{"formula": "gas-phase ion-pair formation e⁻ + ZnMe(OAc) → ZnMe⁺ + OAc⁻ + e⁻", "xc": "CCSD(T)//ωB97X-D3(BJ)", "remark": "not checked against measurements", "minimum energy thermochemically required for the reaction at 0 K [eV]": 8.79}
{"formula": "the gas-phase dissociative electron attachment e⁻ + P(NEtMe)2(OH) → P(NEtMe)(OH)⁻ + NEtMe", "xc": "PBE0-D3(BJ)//ωB97X-D3(BJ)", "remark": "not checked against measurements", "minimum energy thermochemically required for the reaction at 0 K [eV]": 2.45}